Computed values

When La<sub>3</sub>P<sub>2</sub>Rh<sub>9</sub> in P-3m1, No. 164 is calculated with r²SCAN, the d ln μ/d ln V of the magnetic moment μ is 4.12 and the hydrostatic bulk modulus is 161 GPa.